DFT results

According to rev-vdW-DF2//r²SCAN+rVV10, the reaction Ru(EtCp)2 → Ru(EtCp)* + EtCp* (Ru(EtCp)2 = bis(ethylcyclopentadienyl)ruthenium) on Co(0001) precovered with one monolayer of H in threefold fcc hollows (0.84 nm² cell) (remark: r2SCAN+rVV10 missed its lab check on barriers; a higher saddle may lie on the way; an unconfirmed saddle) has a transition-state energy relative to the separated reactants of 1.40 eV.

At the optB88-vdW//r²SCAN+rVV10 level, the reaction [C6H4N3]* + Mo(CO)6 → [C6H4N3]Mo(CO)5* + CO at a full inhibitor layer of benzotriazole (bound by benzotriazole → C6H4N3* + ½ H2; 5.0 per nm²) on clean TiN(100) surface (1.78 nm² cell) (remark: not checked against measurements; from a constrained structure, not a true saddle) shows a transition-state energy relative to the separated reactants of 6.15 eV and a ΔE‡ (from the adsorbed state) of 6.65 eV.

At the rev-vdW-DF2//r²SCAN+rVV10 level, the reaction Ru(tmm)(CO)3 → C7H5O3Ru* + H* (by C-H scission; Ru(tmm)(CO)3 = tricarbonyl(trimethylenemethane)ruthenium) at a full inhibitor layer of butanoic acid (bound by nPrCOOH → C4H7O2* + ½ H2; 6.3 per nm²), less one molecule per cell, on clean (0001) facet of Ru (1.57 nm² cell) (remark: not checked against measurements; the inhibitors move aside, over an unknown barrier; the top may be a constrained point on the way into the layer) shows a transition-state energy relative to the separated reactants of 1.85 eV and a shift of the transition-state energy by the inhibitor, inhibited less uninhibited surface, each at its best site of 4.88 eV.

At the rev-vdW-DF2//r²SCAN+rVV10 level, the reaction Ru(tmm)(CO)3 → Ru(tmm)(CO)2* + CO (Ru(tmm)(CO)3 = tricarbonyl(trimethylenemethane)ruthenium) at a full inhibitor layer of butanethiol (bound by BuSH + NH2* → C4H9S* + NH3; 3.4 per nm²) on NH2/H-terminated Si(100)-(2×1) (one of each per dimer, all NH2 on the same side of the dimer row) (1.18 nm² cell) (remark: not checked against measurements; a higher saddle may lie on the way) shows a transition-state energy relative to the separated reactants of 2.00 eV, a ΔE‡ (from the adsorbed state) of 2.41 eV and a shift of the transition-state energy by the inhibitor, inhibited less uninhibited surface, each at its best site of 0.79 eV.

According to rev-vdW-DF2//r²SCAN+rVV10, the reaction O-H* + ZnEt2 → O-ZnEt* + C2H6 (ZnEt2 = diethylzinc) at a full inhibitor layer of butanethiol (bound by BuSH + OH* → C4H9S* + H2O; 3.3 per nm²) on a-HfO2 with a surface OH coverage of 6.7 per nm² (1.19 nm² cell) (remark: not checked against measurements; one patch of a glass that a learned potential made) has a transition-state energy relative to the separated reactants of -0.06 eV, a ΔE‡ (from the adsorbed state) of 0.38 eV, a shift of the transition-state energy by the inhibitor, inhibited less uninhibited surface, each at its best site of 0.12 eV, a final-state energy with products adsorbed, relative to reactants at infinite separation of -1.45 eV and an overall reaction energy, separated reactants to separated products of -1.29 eV.

According to r²SCAN+rVV10, the reaction O-H* + Ru(tmm)(CO)3 → O-Ru(CO)3(tmm·H)* (Ru(tmm)(CO)3 = tricarbonyl(trimethylenemethane)ruthenium) at a full inhibitor layer of 1,3-diisopropylimidazol-2-ylidene (bound by IiPr + H* → C9H17N2*; 0.7 per nm²) on amorphous SiO2 with 4.1 OH per nm² (1.45 nm² cell) (remark: not checked against measurements; one patch of a glass that a learned potential made; the slab has a lower form) has a transition-state energy relative to the separated reactants of 0.38 eV, a ΔE‡ (from the adsorbed state) of 1.06 eV, a shift of the transition-state energy by the inhibitor, inhibited less uninhibited surface, each at its best site of 0.22 eV and a final-state energy with products adsorbed, relative to reactants at infinite separation of -0.82 eV.

At the optB88-vdW//r²SCAN+rVV10 level, the reaction Ta(NtBu)(NMe2)3 → Ta(NtBu)(NMe2)2* + NMe2* (Ta(NtBu)(NMe2)3 = (tert-butylimido)tris(dimethylamido)tantalum) at a full inhibitor layer of aniline (bound by aniline → C6H6N* + ½ H2; 2.6 per nm²), less one molecule per cell, on bare Mo(110) (1.54 nm² cell) (remark: not checked against measurements; from a constrained structure, not a true saddle) shows a transition-state energy relative to the separated reactants of -0.57 eV and a shift of the transition-state energy by the inhibitor, inhibited less uninhibited surface, each at its best site of 2.88 eV.

According to rev-vdW-DF2//r²SCAN+rVV10, the reaction Ru(tmm)(CO)3 → C7H5O3Ru* + H* (by C-H scission; Ru(tmm)(CO)3 = tricarbonyl(trimethylenemethane)ruthenium) at a full inhibitor layer of acetic acid (bound by AcOH → C2H3O2* + ½ H2; 7.2 per nm²) on bare Pt(111) (1.67 nm² cell) (remark: not checked against measurements; a structure isn't fully relaxed; an inhibitor lifts off the surface, over an unknown barrier; from a constrained structure, not a true saddle; includes a rearrangement of the surface; other bonds change too; the inhibitors move aside, over an unknown barrier) has a transition-state energy relative to the separated reactants of 3.61 eV, a ΔE‡ (from the adsorbed state) of 3.89 eV and a shift of the transition-state energy by the inhibitor, inhibited less uninhibited surface, each at its best site of 5.94 eV.

At the optB88-vdW//r²SCAN+rVV10 level, the reaction [C6H6N]* + Ru(EtCp)2 → EtCp* + [C6H6N]Ru(EtCp) (Ru(EtCp)2 = bis(ethylcyclopentadienyl)ruthenium) at a full inhibitor layer of aniline (bound by aniline + OH* → C6H6N* + H2O; 4.9 per nm²) on hydroxylated (0001) face of hexagonal wurtzite ZnO with OH in bridging positions at 5.6 groups per nm² (1.44 nm² cell) (remark: not checked against measurements; a surface atom is drawn up, over an unknown barrier; from a constrained structure, not a true saddle; the polar slab has an unscreened field) shows a transition-state energy relative to the separated reactants of 4.59 eV and a ΔE‡ (from the adsorbed state) of 5.57 eV.

According to r²SCAN+rVV10, the reaction [C6H5N]H* + ZnEt2 → [C6H5N]ZnEt* + C2H6 (ZnEt2 = diethylzinc) at a full inhibitor layer of aniline (bound by aniline + OH* → C6H6N* + H2O; 4.5 per nm²), less one molecule per cell, on a-Al2O3 with a surface OH coverage of 7.2 per nm² (1.11 nm² cell) (remark: not checked against measurements; an unconfirmed saddle; one patch of a glass that a learned potential made; the slab has a lower form) has a transition-state energy relative to the separated reactants of 0.78 eV.

At the r²SCAN+rVV10 level, the reaction Ru(EtCp)2 → Ru(EtCp)* + EtCp* (Ru(EtCp)2 = bis(ethylcyclopentadienyl)ruthenium) at a full inhibitor layer of (dimethylamino)trimethylsilane (bound by SiMe3(NMe2) → SiC5H14N* + ½ H2; 1.9 per nm²) on clean (110) facet of Cu (1.08 nm² cell) (remark: not checked against measurements; a surface atom is drawn up, over an unknown barrier; from a constrained structure, not a true saddle; the inhibitors move aside, over an unknown barrier) shows a transition-state energy relative to the separated reactants of 3.18 eV, a ΔE‡ (from the adsorbed state) of 4.02 eV and a shift of the transition-state energy by the inhibitor, inhibited less uninhibited surface, each at its best site of 3.48 eV.

According to optB88-vdW//r²SCAN+rVV10, the reaction Ru(tmm)(CO)3 → Ru(tmm)(CO)2* + CO (Ru(tmm)(CO)3 = tricarbonyl(trimethylenemethane)ruthenium) at a full inhibitor layer of 1,2-ethanedithiol (bound by ethanedithiol + NH2* → C2H5S2* + NH3; 3.4 per nm²) on amorphous Si3N4 with 4.3 NH2 and 4.3 NH per 100 Å² of surface (1.16 nm² cell) (remark: not checked against measurements; its edge-sharing tetrahedra may be unusually reactive; one patch of a glass that a learned potential made; the reference layer relaxed to a lower form; the slab has a lower form) has a transition-state energy relative to the separated reactants of 1.60 eV, a shift of the transition-state energy by the inhibitor, inhibited less uninhibited surface, each at its best site of 0.89 eV, a final-state energy with products adsorbed, relative to reactants at infinite separation of 1.55 eV and an overall reaction energy, separated reactants to separated products of 1.54 eV.

At the optB88-vdW//r²SCAN+rVV10 level, the reaction Hf(NMe2)4 → Hf(NMe2)3* + NMe2* (Hf(NMe2)4 = tetrakis(dimethylamido)hafnium) at a full inhibitor layer of (dimethylamino)trimethylsilane (bound by SiMe3(NMe2) → SiC5H14N* + ½ H2; 2.0 per nm²) on clean (111) facet of Rh (0.99 nm² cell) (remark: not checked against measurements; a surface atom is drawn up, over an unknown barrier; from a constrained structure, not a true saddle; its electronic state is in doubt; r2SCAN+rVV10's magnetism here may be an artefact) shows a transition-state energy relative to the separated reactants of 2.75 eV, a ΔE‡ (from the adsorbed state) of 4.01 eV and a shift of the transition-state energy by the inhibitor, inhibited less uninhibited surface, each at its best site of 5.29 eV.

At the HSE06-D3(BJ)//r²SCAN+rVV10 level, the reaction Ru(PhEt)(Et-chd) → Ru(PhEt)* + Et-chd (with further changes of bonds; Ru(PhEt)(Et-chd) = (1-ethyl-1,4-cyclohexadiene)(ethylbenzene)ruthenium) on 4H-SiC(0001) surface with one OH group bonded to each topmost Si (0.98 nm² cell) (remark: r2SCAN+rVV10 missed its lab check on barriers; a lower path may exist; from a constrained structure, not a true saddle; on the hexagonally stacked one of this polytype's two terraces) shows a transition-state energy relative to the separated reactants of 1.82 eV.

At the HSE06-D3(BJ)//r²SCAN+rVV10 level, the reaction Ru(tmm)(CO)3 → Ru(tmm)(CO)2* + CO (Ru(tmm)(CO)3 = tricarbonyl(trimethylenemethane)ruthenium) at a full inhibitor layer of butylphosphonic acid (bound by BuPO3H2 → PC4H10O3* + H*; 2.8 per nm²), less one molecule per cell, on native oxide of Co metal (wurtzite CoO(0001) model, 5.7 bridging OH groups per nm²) (1.40 nm² cell) (remark: not checked against measurements; an unconfirmed saddle) shows a transition-state energy relative to the separated reactants of 0.87 eV, a ΔE‡ (from the adsorbed state) of 1.85 eV and a shift of the transition-state energy by the inhibitor, inhibited less uninhibited surface, each at its best site of -0.32 eV.

According to rev-vdW-DF2//r²SCAN+rVV10, the reaction MoO2Cl2 → MoO2Cl* + Cl* at a full inhibitor layer of bis(dimethylamino)dimethylsilane (bound by SiMe2(NMe2)2 → SiC4H12N* + C2H6N*; 1.3 per nm²), less one molecule per cell, on bare TaN(100), cubic phase, distorted (1.54 nm² cell) (remark: not checked against measurements; its electronic state is in doubt; the ideal slab's distortion is peculiar to this cell) has a transition-state energy relative to the separated reactants of -5.30 eV, a ΔE‡ (from the adsorbed state) of 0.66 eV and a shift of the transition-state energy by the inhibitor, inhibited less uninhibited surface, each at its best site of -0.38 eV.

According to optB88-vdW//r²SCAN+rVV10, the reaction [C4H9S]* + MoCl5 → Cl* + [C4H9S]MoCl4 at a full inhibitor layer of butanethiol (bound by BuSH → C4H9S* + ½ H2; 5.3 per nm²) on W(110)-(2×1)-O (0.5 ML, threefold hollow sites) (1.70 nm² cell) (remark: not checked against measurements; a higher saddle may lie on the way; an inhibitor lifts off the surface, over an unknown barrier; from a constrained structure, not a true saddle) has a transition-state energy relative to the separated reactants of 0.30 eV.

At the HSE06-D3(BJ)//r²SCAN+rVV10 level, the reaction O-H* + MoCl5 → O-MoCl4* + HCl at a full inhibitor layer of aniline (bound by aniline + OH* → C6H6N* + H2O; 3.3 per nm²) on hydroxylated hexagonal La2O3(0001) slab with a surface OH concentration of 10.0 nm⁻² (1.20 nm² cell) (remark: not checked against measurements; a surface atom is drawn up, over an unknown barrier; from a constrained structure, not a true saddle; the reference layer relaxed to a lower form; the slab has a lower form; the surface has many forms, and lower ones may exist; the true top may be higher) shows a transition-state energy relative to the separated reactants of -0.43 eV and a shift of the transition-state energy by the inhibitor, inhibited less uninhibited surface, each at its best site of 3.79 eV.

At the rev-vdW-DF2//r²SCAN+rVV10 level, the reaction MoF6 → MoF4* + F* + F* (in which further bonds part too) on clean (110) facet of Ta (1.23 nm² cell) (remark: r2SCAN+rVV10 missed its lab check on barriers; a higher saddle may lie on the way; a lower path may exist; from a constrained structure, not a true saddle; its electronic state is in doubt; other bonds change too; the path was followed in a higher electronic state) shows a transition-state energy relative to the separated reactants of -3.13 eV.

According to optB88-vdW//r²SCAN+rVV10, the reaction Ru(acac)3 → Ru(acac)2* + acac* (Ru(acac)3 = tris(acetylacetonato)ruthenium) on hydroxylated monoclinic ZrO2(-111), with 4.5 bridging OH per nm² (1.33 nm² cell) (remark: r2SCAN+rVV10 missed its lab check on barriers) has a transition-state energy relative to the separated reactants of -0.61 eV.